When Mn2FeCoP2 [Pmc21] is calculated with r²SCAN, the modulus of rigidity is 99 GPa and the Young's modulus is 246 GPa.
We ran r²SCAN on Ag2AlBO4 [#82] and found that its modulus of rigidity is 46 GPa and its Young's modulus is 127 GPa.
When Ti2Fe4Al3 [#164] is calculated with r²SCAN, the modulus of rigidity is 105 GPa and the Young's modulus is 258 GPa.
When BaRh12Si6 [R-3m] is calculated with r²SCAN, the modulus of rigidity is 64.9 GPa and the Young's modulus is 172 GPa.
When Y3Si [#62] is calculated with r²SCAN, the modulus of rigidity is 37 GPa and the Young's modulus is 91 GPa.
We ran PBEsol on Heusler Co2MnSn and found that its modulus of rigidity is 89 GPa and its Young's modulus is 231 GPa.
When CaSb2Te4 [#2] is calculated with r2SCAN+rVV10, the modulus of rigidity is 17 GPa and the Young's modulus is 43 GPa.
When Co3Ni [#194] is calculated with r²SCAN, the modulus of rigidity is 115 GPa and the Young's modulus is 294 GPa.
We ran r²SCAN on Ca2NiOsO6 [P21/c] and found that its modulus of rigidity is 60 GPa and its Young's modulus is 160 GPa.
When FePd6Au [#123] is calculated with r²SCAN, the modulus of rigidity is 55 GPa and the Young's modulus is 151 GPa.
We ran r2SCAN+D4 on C6H4P4N2F8 [#2] and found that its modulus of rigidity is 4 GPa and its Young's modulus is 10 GPa.
When orthorhombic LiMnO2 is calculated with r2SCAN+U, the modulus of rigidity is 76 GPa and the Young's modulus is 187 GPa.